formula & system & method & remark & enthalpy change from the free reactants at 298 K [kJ/mol] \\
\hline
reactant complex of the gas-phase reaction Ru(C2H5)Cp(CO)2 + SiF(OH)(OSiH3)2 → Ru(OSiF(OSiH3)2)Cp(CO)2 + C2H6 & singlet; second reactant: a molecular model of a silanol beside a fluoride; surface modeled: silica & PW6B95-D3(BJ)//ωB97X-D3(BJ) & not checked against measurements & -28.4 \\